Simulation summary

r²SCAN-D4//ωB97X-D3(BJ) gives the vapor-phase elimination of atomic O from HCOF to give CHF (remark: not checked against measurements) a bond dissociation energy at 0 K of 8.11 eV.
r²SCAN-D4//ωB97X-D3(BJ) gives the gas-phase dissociation Ir(NH3) → Ir + NH3 (remark: not checked against measurements) a bond dissociation energy at 0 K of 1.03 eV.
PBE0-D3(BJ)//ωB97X-D3(BJ) gives bond scission in a free ZrCl3(OAc) molecule to form ZrCl3 and OAc (remark: not checked against measurements) a bond dissociation energy at 0 K of 5.10 eV.
ωB97M-V//ωB97X-D3(BJ) gives the gas-phase dissociation LiCl → Li + Cl (remark: not checked against measurements) a bond dissociation energy at 0 K of 4.83 eV.
ωB97M-V//ωB97X-D3(BJ) gives the gas-phase dissociation GeH2(NHMe2) → GeH2 + HNMe2 (remark: not checked against measurements) a bond dissociation energy at 0 K of 1.16 eV.
B2GP-PLYP-D3(BJ)//ωB97X-D3(BJ) predicts that the gas-phase dissociation Hf(OMe) → Hf + OCH3 (remark: not checked against measurements; an atom's spin-orbit lowering may be too small) has a bond dissociation energy at 0 K of 5.30 eV.
CCSD(T)//ωB97X-D3(BJ) gives the gas-phase dissociation LaHEt2 → LaHEt + C2H5 (remark: not checked against measurements) a bond dissociation energy at 0 K of 2.68 eV.
CCSD(T)//ωB97X-D3(BJ) predicts that the vapor-phase elimination of atomic Cl from Se(SiH3)Cl to give Se(SiH3) (remark: not checked against measurements) has a bond dissociation energy at 0 K of 2.50 eV.
ωB97M-V//ωB97X-D3(BJ) gives the gas-phase dissociation LaCp → La + Cp (remark: not checked against measurements; a ground state's spin is unsure; spin-contaminated; an atom's spin-orbit lowering may be too small) a bond dissociation energy at 0 K of 4.09 eV.
r²SCAN-D4//ωB97X-D3(BJ) gives the gas-phase dissociation SiCl3(OSiH3) → SiCl2(OSiH3) + Cl (remark: not checked against measurements) a bond dissociation energy at 0 K of 4.68 eV.
r²SCAN-D4//ωB97X-D3(BJ) predicts that the vapor-phase elimination of atomic F from RhF4 to give RhF3 (remark: not checked against measurements) has a bond dissociation energy at 0 K of 3.33 eV.
B2GP-PLYP-D3(BJ)//ωB97X-D3(BJ) predicts that the vapor-phase elimination of atomic F from TeOF3 to give TeOF2 (remark: not checked against measurements) has a bond dissociation energy at 0 K of 1.71 eV.
r²SCAN-D4//ωB97X-D3(BJ) gives the gas-phase dissociation IrCp(NH3) → Ir(NH3) + Cp (remark: not checked against measurements) a bond dissociation energy at 0 K of 3.62 eV.
ωB97M-V//ωB97X-D3(BJ) gives the gas-phase dissociation SiBr(NMe2) → Si(NMe2) + Br (remark: not checked against measurements) a bond dissociation energy at 0 K of 3.83 eV.
CCSD(T)//ωB97X-D3(BJ) gives the vapor-phase elimination of atomic O from VO(NH2) to give V(NH2) (remark: not checked against measurements; some of this molecule's thresholds have a large triples correction) a bond dissociation energy at 0 K of 6.54 eV.
B2GP-PLYP-D3(BJ)//ωB97X-D3(BJ) predicts that the gas-phase dissociation TeEtCl → TeCl + C2H5 (remark: not checked against measurements) has a bond dissociation energy at 0 K of 2.15 eV.
ωB97M-V//ωB97X-D3(BJ) predicts that the vapor-phase elimination of atomic H from TeHCl to give TeCl (remark: not checked against measurements) has a bond dissociation energy at 0 K of 2.54 eV.
B2GP-PLYP-D3(BJ)//ωB97X-D3(BJ) gives the gas-phase dissociation BiF2 → BiF + F (remark: not checked against measurements) a bond dissociation energy at 0 K of 3.78 eV.
ωB97M-V//ωB97X-D3(BJ) predicts that the gas-phase dissociation LaCl3(NCMe) → LaCl2(NCMe) + Cl (NCMe: acetonitrile) (remark: not checked against measurements) has a bond dissociation energy at 0 K of 5.13 eV.
ωB97M-V//ωB97X-D3(BJ) gives the gas-phase dissociation ZrCl3(NHtBu) → ZrCl2(NHtBu) + Cl (remark: not checked against measurements) a bond dissociation energy at 0 K of 5.01 eV.
CCSD(T)//ωB97X-D3(BJ) gives the gas-phase dissociation borazine → H5B3N3 (SMILES [B]1NBNBN1) + H (remark: not checked against measurements) a bond dissociation energy at 0 K of 4.60 eV.
PBE0-D3(BJ)//ωB97X-D3(BJ) gives the gas-phase dissociation HNsBu2 → CH3CH2CHNHCH(CH3)CH2CH3 + CH3 (parent molecule: di-sec-butylamine) (remark: not checked against measurements) a bond dissociation energy at 0 K of 3.26 eV.
ωB97M-V//ωB97X-D3(BJ) predicts that the gas-phase dissociation HfCl(OMe) → Hf(OMe) + Cl (remark: not checked against measurements; the spin-orbit correction may lower a closed shell slightly too much) has a bond dissociation energy at 0 K of 5.24 eV.
r²SCAN-D4//ωB97X-D3(BJ) gives the vapor-phase elimination of atomic F from CrF3 to give CrF2 (remark: not checked against measurements) a bond dissociation energy at 0 K of 4.86 eV.